Computed values

bcc Mo(100) with 3.8 × 10¹⁴ atoms/cm² of randomly deposited Cl after a post-deposition anneal, mean value from 2 model surfaces, 159 Å² per periodic surface cell by r2SCAN (remark: not checked against measurements; the bare face reconstructs in this cell) → k∥-conserving fraction of electron reflection 0.64, fraction of electrons reflected into a different band 0.39
D022 Al3Hf(112) roughened by a half-monolayer strip of its own atoms between two straight steps, step separation ~11.1 Å, 116 Å² surface supercell by r2SCAN (remark: not checked against measurements) → k∥-conserving fraction of electron reflection 0.32, fraction of electrons reflected into a different band 0.31
Si-terminated fluorite NiSi2(111) with 4.0 O atoms per nm², deposited at random and annealed, mean of 2 samples, cut with its top layer 0.78 Å above the next (Ni) layer, 151 Å² surface cell by r2SCAN (remark: not checked against measurements) → k∥-conserving fraction of electron reflection 0.61, fraction of electrons reflected into a different band 0.35
C54 TiSi2(001) with 15.9 O atoms per nm², deposited at random and annealed, mean of 2 samples, 157 Å² surface cell, with a the shortest axis and c the longest by r2SCAN (remark: not checked against measurements; the bare face reconstructs in this cell) → k∥-conserving fraction of electron reflection 0.37, fraction of electrons reflected into a different band 0.51
CsCl-type RhAl(110) with one surface Rh vacancy per cell, slab cell with in-plane area A = 100 Å^2 by r2SCAN (remark: not checked against measurements; a wider cell would probably scatter more) → k∥-conserving fraction of electron reflection 0.86, fraction of electrons reflected into a different band 0.11
aluminum-terminated C2/m CuAl(001) with an atomically flat, uncontaminated surface, cut with its top layer 0.22 Å above the next (Al) layer, termination variant 1, 146 Å² surface cell, cell with β = 125° by r2SCAN (remark: not checked against measurements; the bare face reconstructs in this cell) → k∥-conserving fraction of electron reflection 0.65, fraction of electrons reflected into a different band 0.44
fcc Rh(110) with one adsorbed F atom per cell, 123 Å² surface cell by r2SCAN (remark: not checked against measurements) → k∥-conserving fraction of electron reflection 0.87, fraction of electrons reflected into a different band 0.29
fcc rhodium (111) surface beneath a thin melt-quenched layer of Si<sub>3</sub>N<sub>4</sub>, layer atom density 48 per nm², sample mean (N = 2), simulation cell area 100 Å² by r2SCAN (remark: not checked against measurements; a learned potential made the layer) → k∥-conserving fraction of electron reflection 0.31, fraction of electrons reflected into a different band 0.50
face-centred cubic copper (100) surface carrying one fluorine adatom per surface cell, slab cell with in-plane area A = 102 Å^2 by r2SCAN (remark: not checked against measurements) → k∥-conserving fraction of electron reflection 0.84, fraction of electrons reflected into a different band 0.00
fcc Ir(100) roughened by a half-monolayer strip of its own atoms between two straight steps, step separation ~13.6 Å, 74 Å² surface supercell by r2SCAN (remark: not checked against measurements) → k∥-conserving fraction of electron reflection 0.38, fraction of electrons reflected into a different band 0.32
Al-terminated θ-CuAl2(100) under a thin melt-quenched Al2O3 layer, layer of 52 atoms per nm², mean of 2 samples, cut with its top layer 1.09 Å above the next (Al) layer, 115 Å² surface cell by r2SCAN (remark: not checked against measurements; a learned potential made the layer; the bare face reconstructs in this cell) → k∥-conserving fraction of electron reflection 0.45, fraction of electrons reflected into a different band 0.44
bcc W(100) with one adsorbed W atom per cell, slab cell with in-plane area A = 161 Å^2 by r2SCAN (remark: not checked against measurements; the bare face reconstructs in this cell) → k∥-conserving fraction of electron reflection 0.61, fraction of electrons reflected into a different band 0.37
face-centred cubic aluminum (111) surface carrying one oxygen adatom per surface cell, slab cell with in-plane area A = 111 Å^2 by r2SCAN (remark: not checked against measurements) → k∥-conserving fraction of electron reflection 0.72, fraction of electrons reflected into a different band 0.05
hcp Ru(10-10) roughened by a half-monolayer strip of its own atoms between two straight steps, cut with its top layer 0.78 Å above the next, steps about 12.8 Å apart, 69 Å² surface cell by r2SCAN (remark: not checked against measurements) → k∥-conserving fraction of electron reflection 0.32, fraction of electrons reflected into a different band 0.51
CsCl-type NiAl(110) surface with a 0.75 ML homoepitaxial adlayer of randomly occupied lattice sites, mean value from 2 model surfaces, 93 Å² per periodic surface cell by r2SCAN (remark: not checked against measurements) → k∥-conserving fraction of electron reflection 0.36, fraction of electrons reflected into a different band 0.11
Al-terminated θ-CuAl2(110) with 8.0 F atoms per nm², deposited at random and annealed, mean of 2 samples, cut with its top layer 1.35 Å above the next (Al) layer, termination variant 1, 163 Å² surface cell by r2SCAN (remark: not checked against measurements) → k∥-conserving fraction of electron reflection 0.42, fraction of electrons reflected into a different band 0.40
Si-terminated fluorite NiSi2(111) under a thin melt-quenched SiO2 layer, overlayer of 40 atoms/nm², averaged over 2 samples, substrate cut with its top layer 0.78 Å above the next (Ni) layer, surface cell area 151 Å² by r2SCAN (remark: not checked against measurements; a learned potential made the layer) → k∥-conserving fraction of electron reflection 0.60, fraction of electrons reflected into a different band 0.37
Al-terminated CsCl-type NiAl(111) under a thin melt-quenched Al2O3 layer, layer of 51 atoms per nm², mean of 2 samples, 128 Å² surface cell by r2SCAN (remark: not checked against measurements; a learned potential made the layer) → k∥-conserving fraction of electron reflection 0.49, fraction of electrons reflected into a different band 0.14
CsCl-type ScAl(110) under a thin melt-quenched Al2O3 layer, layer of 51 atoms per nm², mean of 2 samples, 128 Å² surface cell by r2SCAN (remark: not checked against measurements; a learned potential made the layer; the bare face reconstructs in this cell) → k∥-conserving fraction of electron reflection 0.65, fraction of electrons reflected into a different band 0.19
Pmmn Cu3Al(100) roughened by 0.5 monolayer of its own atoms on random lattice sites, mean of 2 samples, 92 Å² surface cell, with the a axis shorter than b by r2SCAN (remark: not checked against measurements) → k∥-conserving fraction of electron reflection 0.37, fraction of electrons reflected into a different band 0.61
fcc copper (110) surface beneath a thin melt-quenched layer of SiC, layer atom density 44 per nm², sample mean (N = 2), simulation cell area 108 Å² by r2SCAN (remark: not checked against measurements; a learned potential made the layer) → k∥-conserving fraction of electron reflection 0.15, fraction of electrons reflected into a different band 0.00
fcc iridium (111) surface beneath a thin melt-quenched layer of SiOCH, layer atom density 55 per nm², sample mean (N = 2), simulation cell area 102 Å² by r2SCAN (remark: not checked against measurements; a learned potential made the layer) → k∥-conserving fraction of electron reflection 0.38, fraction of electrons reflected into a different band 0.49
fcc Cu(111) under a monolayer of hexagonal BN, slab cell with in-plane area A = 89 Å^2 by r2SCAN (remark: not checked against measurements; the layer has no moiré or disorder to scatter from) → k∥-conserving fraction of electron reflection 1, fraction of electrons reflected into a different band 0.00
fcc Rh(111) under a monolayer of hexagonal BN, slab cell with in-plane area A = 100 Å^2 by r2SCAN (remark: not checked against measurements) → k∥-conserving fraction of electron reflection 0.99, fraction of electrons reflected into a different band 0.27